Cs2Mn(SeO4)2·6H2O (P21/c): theory against experiment

Density
- calculated, r2SCAN+U: 3.03 g/cm³
- lab: 3.008 g/cm³ (single crystal, 293 K)